DFT results

Zr2AuZn (P4/mmm) | r2SCAN | V_zz(Zr): 0.67 ×10²¹ V/m² | EFG asymmetry parameter η at the Zr site: 0.00 | Zr quadrupolar coupling magnitude: 2.84 MHz | highest ν_NQR(Zr): 0.853 MHz | V_zz(Zn): -2.60 ×10²¹ V/m² | EFG asymmetry parameter η at the Zn site: 0.00
tetragonal FeMg30NiO32 (P4/mmm) | r2SCAN+U | pressure derivative of the band gap: 6.1 meV/GPa | calculated dE_g/d ln V: -1.02 eV | logarithmic volume derivative of the magnetic moment: 0.03 | bulk modulus under hydrostatic loading: 168 GPa
tetragonal HgMgSe4Zn2 (I-42m) | r2SCAN+rVV10 | V_zz(Mg): -0.77 ×10²¹ V/m² | EFG asymmetry parameter η at the Mg site: 0.00 | Mg quadrupolar coupling magnitude: 3.69 MHz | highest ν_NQR(Mg): 1.11 MHz | V_zz(Zn): 1.06 ×10²¹ V/m² | EFG asymmetry parameter η at the Zn site: 0.00
CsCrP2Se5S2 (C2) | HSE06 | calculated minimum direct band gap: 2.66 eV
CrFeSi2 (P21) | r2SCAN | nearest-neighbour Fe–Si distance: 2.24 Å | nearest-neighbour Cr–Si distance: 2.35 Å
monoclinic BK3P2 (C2/c) | r2SCAN+rVV10 | electron DOS mass m_de: 1.3 m_e | effective density of states at the conduction band edge at 300 K: 3.9e+19 cm⁻³ | ΔE to next CB: 0.40 eV | hole mass: 1.6 m_e | valence-band density-of-states effective mass: 1.7 m_e | N_V (300 K): 5.7e+19 cm⁻³
hexagonal La2Ni3Si (P6_3/mmc) | r2SCAN | Bader partial charge averaged over La sites: 1.17 e | Bader partial charge averaged over Ni sites: -0.59 e | Bader partial charge averaged over Si sites: -0.56 e
orthorhombic CuIn5Pd6 (Immm) | r2SCAN | nearest-neighbour Pd–In distance: 2.73 Å | nearest-neighbour Pd–Cu distance: 2.74 Å
monoclinic Au2Ba6N (P2_1/c) | r2SCAN | nearest-neighbour Ba–N distance: 2.71 Å | nearest-neighbour Ba–Au distance: 3.30 Å
tetragonal Ag2SnY2 (P4/mbm) | r2SCAN | V_zz(Y): -6.03 ×10²¹ V/m² | EFG asymmetry parameter η at the Y site: 0.33 | V_zz(Ag): -4.80 ×10²¹ V/m² | EFG asymmetry parameter η at the Ag site: 0.23 | V_zz(Sn): 5.94 ×10²¹ V/m² | EFG asymmetry parameter η at the Sn site: 0.00
V3CrC (C2/m) | r2SCAN | resistivity × MFP, worst axis: 38.8 ×10⁻¹⁶ Ω m²
orthorhombic HgRbSe (Pmm2) | r2SCAN+rVV10 | nearest-neighbour Hg–Se distance: 2.44 Å | nearest-neighbour Rb–Se distance: 3.43 Å
Sr3Ca12Al (P4/mmm) | r2SCAN | real part of the dielectric constant at a wavelength of 633 nm: -9.5 | imaginary permittivity ε″ at 633 nm: 5.6
tetragonal AlGa2PdY (I-4m2) | r2SCAN | V_zz(Ga): -0.51 ×10²¹ V/m² | EFG asymmetry parameter η at the Ga site: 0.11 | Ga quadrupolar coupling magnitude: 2.12 MHz | highest ν_NQR(Ga): 1.06 MHz | V_zz(Al): -0.27 ×10²¹ V/m² | EFG asymmetry parameter η at the Al site: 0.00
monoclinic CaLaPd (P2_1/c) | r2SCAN | unscreened free-carrier plasma energy ħω_p: 2.45 eV | lowest bare plasma energy over all polarisations: 2.27 eV | position of the lowest plasmon resonance: 9.89 eV | localized surface plasmon resonance quality factor −ε_1/ε_2 at 633 nm: 0.45 | solar absorptance of an opaque sample: 44 % | luminous transmittance of a 10 nm thick film: 39 %
orthorhombic BaTe6Y4 (Cmcm) | HSE06 | calculated band gap E_g: 0.00 eV
tetragonal CeP2Ru2 (I4/mmm) | r2SCAN | imaginary part of the interband dielectric function at 0.5 eV: 31 | imaginary part of the interband dielectric function at 0.75 eV: 28 | imaginary part of the interband dielectric function at 1 eV: 35 | imaginary part of the interband dielectric function at 1.25 eV: 24 | imaginary part of the interband dielectric function at 1.5 eV: 23 | imaginary part of the interband dielectric function at 2 eV: 20
monoclinic diyttrium trisulfide (C2/c) | r2SCAN+rVV10 | energy above the ground-state hull: 45 meV atom⁻¹ | cohesive energy per atom: 5.97 eV/atom | ρ_calc: 3.57 g/cc; vs expt.: Y2S3 (P21/m): cohesive energy 5.91 eV per atom (heats of formation), density 3.82 g/cm³
antiperovskite Dy3InN | r2SCAN | average QTAIM atomic volume of Dy: 18.5 Å3 | average QTAIM atomic volume of In: 40.0 Å3 | average QTAIM atomic volume of N: 14.5 Å3
Ta6S (C2/c) | r2SCAN | imaginary part of the interband dielectric function at 0.5 eV: 79 | imaginary part of the interband dielectric function at 0.75 eV: 54 | imaginary part of the interband dielectric function at 1 eV: 42 | imaginary part of the interband dielectric function at 1.25 eV: 36 | imaginary part of the interband dielectric function at 1.5 eV: 31 | imaginary part of the interband dielectric function at 2 eV: 27
Cu2NiS3 (Imm2) | r2SCAN | largest sphere-integrated spin magnetic moment: 0.95 μ_B
CsCdPO4 (P21) | r2SCAN | m*_h,b: 1.9 m_e | effective mass of holes in the c direction: 35 m_e
tetragonal AgMg2Pd2Sc5 (P4/mbm) | r2SCAN | Sc-3d N(E_F) per eV per Sc atom: 0.84 | Pd-4d N(E_F) per eV per Pd atom: 0.052 | Ag-4d N(E_F) per eV per Ag atom: 0.046
tetragonal GaTaY (P4/nmm) | r2SCAN | average QTAIM atomic volume of Y: 17.3 Å3 | average QTAIM atomic volume of Ta: 20.0 Å3 | average QTAIM atomic volume of Ga: 28.0 Å3
tetragonal AsFeHgO (P4/nmm) | r2SCAN | enthalpy of formation: -0.35 eV/atom
tetragonal Nb5O9Sr2 (P4/mmm) | r2SCAN | reflection dip wavelength λ_dip: 430 nm | reflectance at the local minimum of the reflection spectrum: 23 %
La5Sn3 (P63/mcm) | r2SCAN | V_zz(Sn): 8.42 ×10²¹ V/m² | EFG asymmetry parameter η at the Sn site: 0.31
orthorhombic AuGdSrTe3 (Cmcm) | HSE06 | calculated minimum direct band gap: 1.37 eV | calculated E_g^SOC: 0.99 eV
hexagonal MnRu5 (P-62m) | r2SCAN | V_zz(Mn): 0.78 ×10²¹ V/m² | EFG asymmetry parameter η at the Mn site: 0.91 | Mn quadrupolar coupling magnitude: 6.24 MHz | highest ν_NQR(Mn): 1.68 MHz
monoclinic C15H10CsNO5 (P2_1) | r2SCAN with spin–orbit coupling | hole-band spin splitting: 1 meV | conduction-band spin splitting Δ_c: 0.00 meV
triclinic F8Ge2W (P-1) | r2SCAN+U+rVV10 | largest sphere-integrated spin magnetic moment: 0.89 μ_B
orthorhombic LaN2Ta (Pnma) | r2SCAN | g(E_F): 0.28 per eV per atom